First-principles data

Within r2SCAN meta-GGA, a Ga atom (bonded to 4 O at 1.82 to 1.88 Å) in a-In–Ga–Zn–O with cation ratio In:Ga:Zn = 1:3:6 (defect-free, quenched sample 1) (remark: such values missed their lab check; a learned potential made the glass) is found to have a quadrupole coupling C_Q of ⁷¹Ga of -11.1 MHz and a field-gradient asymmetry η of 0.12. Within RPBE, Ti_6 on β-Mo2N-structured tetragonal W2N(001), bare surface (lowest form found, unreacted with the surface) (remark: the same calculation in r2SCAN+rVV10 missed its lab check; a larger cell may hold a lower, longer shape; rests on an intact structure that is metastable against reacting with the surface; the surface is metastable, as it has a lower form) is found to have a binding energy per atom against isolated adatoms (positive if bound) of 0.48 eV, an energy to detach one atom as an isolated adatom of 0.69 eV, an energy per atom relative to the bulk metal of -0.04 eV, a binding energy per atom against free atoms (positive if bound) of 4.85 eV, an energy to split into adsorbed clusters of 4 and 2 atoms of 0.79 eV and an energy to split into adsorbed clusters of 3 and 3 atoms of 1.71 eV. Within harmonic transition-state theory on optB88-vdW//rev-vdW-DF2, the reaction Ir(CH2CHCH2)(CO)3* + O* → Ir(CO)3* + CH2CH(CH2)O* on Ir(211) (remark: the same calculation in rev-vdW-DF2 missed its lab check on barriers; the barrier may be far too high, as the path may not begin at the reactant's lowest pose; only an estimate, as no saddle converged; further bonds break past the saddle) is found to have a log10 of the forward rate constant in s⁻¹ (200 °C, per site at unit coverages) of -1.0, a log10 of the forward rate constant in s⁻¹ (300 °C, per site at unit coverages) of 1.6, a log10 of the forward rate constant in s⁻¹ (400 °C, per site at unit coverages) of 3.4 and a log10 of the backward rate constant in s⁻¹ (300 °C, per site at unit coverages) of -7.1. The removal of one surface atom as H2S(g) on monolayer MoS2 with 11.5 H per nm² adsorbed (1.40 nm² cell) was studied in rev-vdW-DF2//r2SCAN+rVV10 (remark: not checked against measurements; a rebuilt layer, which a real surface needn't reach; an upper bound), where its removal energy (at the easiest site found, with any ligands taken from the surface) equals -0.86 eV. Within RPBE ΔSCF on r2SCAN+rVV10 geometries, a surface Mo atom (bonded to H and 10 Mo, and to Si of the adsorbate; level with the adsorbate-free surface's top heavy atom; one of 3 alike) beside the adsorbed product of the step SiH2* → SiH* + H* (earlier: SiH4 dissociates at its bond to H, then the fragment gives H to the face) on bare Mo(110) (coverage 0.89 per nm²) (remark: its lab check passed, but had no case like this; the product may have lower forms) is found to have a core-level Mo 3d5/2 binding energy (from the Fermi level, calibrated to one measured line) of 227.68 eV and a core-level Mo 3d5/2 binding-energy shift (relative to the substrate's own line) of -0.22 eV. Within r2SCAN+rVV10, one N atom + pristine 1L-WS2 (1H phase, no substrate) (at the transition state for passing through) (remark: bonds of the sheet break open) is found to have a distance from the sheet's mid-plane of 0.70 Å, a Bader charge of N of -1.28 e, a magnetic moment in the PAW sphere of N of 0.03 μB, a shortest distance from the guest N to the sheet's S of 1.70 Å, a shortest distance from the guest N to the sheet's W of 2.00 Å and a largest displacement of an atom of the sheet of 0.34 Å. Cu adsorbed on free-standing single-layer h-BN was studied in r2SCAN+rVV10 (remark: such values missed their lab check), where its transition level above valence band (+1/0) equals 0.71 eV, its transition level relative to the vacuum level (+1/0) equals -5.33 eV, its transition level above valence band (0/-1) equals 4.08 eV and its transition level relative to the vacuum level (0/-1) equals -1.96 eV. Within ωB97M-V//r2SCAN+rVV10, HfCl4 adsorbed on a full inhibitor layer of 1,2,4-triazole (bound by triazole + OH* → C2H2N3* + H2O; 3.4 per nm²) on amorphous SiO2 film surface with an areal OH density of 4.1/nm² (1.45 nm² cell) (remark: not checked against measurements; one patch of a glass that a learned potential made; the slab has a lower form) is found to have a molecular adsorption energy (negative if bound) of -1.74 eV.